Cu-Al compound Cu3Al5 in #6
functional: EAM (force field)
mean atomic volume: 13.5 Å³ per atom

In2GaAlP4 in P3m1
functional: DFT (PBE)
mean atomic volume: 23.6 Å³ per atom

MnFe3 in P4/mmm
functional: PET-OMat-S (machine-learned potential)
mean atomic volume: 11.2 Å³ per atom

ZrTiO4 in P21/m, -0.75% biaxial strain in the (100) plane
functional: DFT (PBE)
mean atomic volume: 11.1 Å³ per atom